When BaZrO₃ with the perovskite structure (film with 0% equibiaxial strain in the (001) plane, C2/m symmetry, axes apc ≤ bpc, monodomain, cell fully clamped, 0 K) is calculated with PBEsol (remark: not checked against measurements; its symmetry isn't settled), the average total (electronic + ionic) dielectric constant is 56.8, the static k value in the film thickness direction is 52.5, the static relative permittivity along the a axis is 58.7, the static permittivity εb is 59.3 and the static dielectric constant along c is 52.5.
When polar o-HfO₂ with 12.5% of the cations replaced by Y and 3.12% of the O sites left vacant as compensation ((111) film, +2% biaxial strain, one Hf₂₈Y₄O₆₂ SQS) is calculated with r2SCAN+rVV10 (remark: not checked against measurements), the mean static k value at fixed strain is 26.1, the low-frequency dielectric constant along the growth direction at constant strain is 26.2, the mean high-frequency relative permittivity is 4.58, the low-frequency dielectric constant along [100], the long axis, at constant strain is 21.3, the clamped static relative permittivity along b is 26.4 and the εc at fixed strain (static, polar axis) is 30.5.